| crystal | space group | case | functional | remark | result |
|---|---|---|---|---|---|
| rubidium ruthenium iodide (Rb2RuI6) | Fm-3m, cubic | (111) slab, film 6.4 angstroms in thickness | PBEsol+SOC | - | net moment 0.21 μB per atom |
| intermetallic YbIr2 | Fd-3m, cubic | lutetium substituting for ytterbium, substituted fraction x = 1/8 | PBEsol | - | substitution energy -0.68 eV |
| Mo3ReS4Se4 | Imm2, orthorhombic | tungsten substituting for molybdenum (next to 4 S and 2 Se), substituted fraction x = 1/6 | SevenNet-l3i5 (machine-learned potential) | doubtful: it includes the strain energy of another functional's geometry | substitution energy 0.26 eV |
| NbSb13Te21 | R3, rhombohedral | - | r2SCAN+rVV10 | - | largest spin moment on one atom 1.533 μB |